| crystal | symmetry | functional | average volume per atom [Å3/atom] |
|---|---|---|---|
| FeAlB₂O₆ | #148 | r²SCAN+U | 8.5 |